| Compound | Space group | Case | Method | Remark | Result |
|---|---|---|---|---|---|
| SrYAuS3 | C2/m, no. 12 | - | r2SCAN | - | frequency of the lowest Γ-point optical mode (negative values denote imaginary frequencies) -118.1 cm-1 |
| TaMnRh6 | P4/mmm, no. 123 | - | mBEEF | - | magnetic moment 0.46 μB/atom |
| Mn3Co4Al | Cmmm, no. 65 | Cmmm order with 42% unlike pairs | BEEF-vdW | doubtful: it includes the strain energy of another functional's geometry | formation energy from the elements -0.20 eV atom⁻¹ |
| Fe2Ni5Pd5 | Pmm2 | Pmm2 order with 67% unlike pairs | EAM (force field) | without LO-TO splitting | top zone-centre optical mode 256 cm-1 |
| IrSe2 | R-3m | - | r2SCAN+D3(BJ) | - | average Fermi velocity 3.094 10⁵ m/s |
| TiPtPb | F-43m, no. 216 | - | r2SCAN | - | longitudinal sound velocity v_l (polycrystalline) 4.071 km/s; speed of sound (shear waves, polycrystal) 1.983 km/s; θ_D from the mean sound velocity 241.2 K |
| ordered HgSe0.8Te0.2 | P3m1, no. 156 | -1.5% uniaxial strain along [0001], other dimensions held | r2SCAN | - | strain energy per atom 1.776 meV/atom; uniaxial tensile stress (negative in compression) -1.200 GPa |
| Cu2CdZrTe4 | Aem2, no. 39 | - | PET-MAD-S 1.6 (machine-learned potential) | - | formation energy from the elements -0.40 eV atom⁻¹ |